Calculated properties

C₁₀H₁₀Br₂HgN₆O₂ (space group #2) was studied in r²SCAN+rVV10, where its calculated least direct gap equals 2.29 eV and its calculated band gap with spin-orbit coupling equals 2.24 eV.
Within DFT-r2SCAN, HfNb4S8 (space group P63/mmc) is found to have a calculated least direct gap of 0.36 eV and a calculated band gap with spin-orbit coupling of 0.05 eV.
Within DFT-r2SCAN, Fe1 Ni1 Sb2 Zr2 (space group #122) is found to have a calculated least direct gap of 1.21 eV and a calculated band gap with spin-orbit coupling of 0.70 eV.
Within DFT-HSE06, Ag1 Sb2 (space group #14) is found to have a calculated least direct gap of 1.04 eV, a calculated band gap with spin-orbit coupling of 0.77 eV and a calculated least direct gap with spin-orbit coupling of 1.01 eV.
Within DFT-HSE06, Cl6 K1 Pb1 Sc1 (space group #163) is found to have a calculated least direct gap of 5.06 eV, a calculated band gap with spin-orbit coupling of 4.64 eV and a calculated least direct gap with spin-orbit coupling of 4.65 eV.
Within DFT-HSE06, Br1 I7 Sn4 (space group #156) is found to have a calculated least direct gap of 2.20 eV, a calculated band gap with spin-orbit coupling of 2.00 eV and a calculated least direct gap with spin-orbit coupling of 2.00 eV.
Li2ZrGeTe4 (space group P2/m) was studied in DFT-HSE06, where its calculated least direct gap equals 0.64 eV, its calculated band gap with spin-orbit coupling equals 0.12 eV and its calculated least direct gap with spin-orbit coupling equals 0.56 eV.
Within DFT-HSE06, Bi2WO4(TeO3)2 (space group C2/c) is found to have a calculated least direct gap of 4.03 eV, a calculated band gap with spin-orbit coupling of 3.60 eV and a calculated least direct gap with spin-orbit coupling of 3.73 eV.
Within DFT-HSE06, Ca1 Cr1 O3 (space group #2) is found to have a calculated least direct gap of 2.07 eV.
Ac2 Cl1 F5 (space group #71) was studied in DFT-HSE06, where its calculated least direct gap equals 7.44 eV, its calculated band gap with spin-orbit coupling equals 7.42 eV and its calculated least direct gap with spin-orbit coupling equals 7.42 eV.
F3 K1 Rb1 (space group #74) was studied in DFT-HSE06, where its calculated least direct gap equals 2.78 eV.
Within DFT-r2SCAN, Ag1 F6 Nb1 (space group #163) is found to have a calculated least direct gap of 3.03 eV.
P2 S8 Te1 (space group #12) was studied in DFT-HSE06, where its calculated least direct gap equals 1.69 eV, its calculated band gap with spin-orbit coupling equals 1.62 eV and its calculated least direct gap with spin-orbit coupling equals 1.62 eV.
Within DFT-HSE06, AuSCl (space group P-1) is found to have a calculated least direct gap of 1.31 eV, a calculated band gap with spin-orbit coupling of 1.06 eV and a calculated least direct gap with spin-orbit coupling of 1.22 eV.
Within DFT-r2SCAN, Cu2 F9 K3 Pd1 (space group #123) is found to have a calculated least direct gap of 0.20 eV.
Ba2 O6 U1 Zr1 (space group #12) was studied in DFT-HSE06, where its calculated least direct gap equals 2.41 eV.